DFT results

| compound | case | functional | remark | result |
|---|---|---|---|---|
| Ag in place of one Ta atom 4.2 Å below the Si-terminated TaSi2(10-12) surface | - | BEEF-vdW on rescaled rev-vdW-DF2 geometries | the same calculation in rev-vdW-DF2 missed its lab check on pure metals | substitution energy (Ag taken from solid Ag, Ta returned to solid Ta) 3.91 eV |
| amorphous InGaZnO$_{4}$ quenched at 3 K/ps | O atom (bonded to 1 In and 2 Ga; 3.04 Å from the defect) at an O vacancy (charge 0; the missing O was bonded to 3 In; nearest metals In at 1.7 Å, In at 2.1 Å, In at 2.4 Å, Ga at 2.9 Å and Ga at 3.5 Å) | r²SCAN | such values missed their lab check; a learned potential made the glass | quadrupole coupling C_Q of ¹⁷O 2.50 MHz; field-gradient asymmetry η 0.14 |
| gas-phase dissociation SiMe3(NHMe) → SiMe3 + NHMe | - | CCSD(T)//ωB97X-D3(BJ) | not checked against measurements | bond dissociation energy at 0 K 4.38 eV |
| the reaction HCl* + O* → OH* + Cl* on Si-terminated C54-TiSi2(111) | - | RPBE//rev-vdW-DF2 | a lower minimum lies just before the saddle | activation barrier from the separately adsorbed reactants 0.12 eV |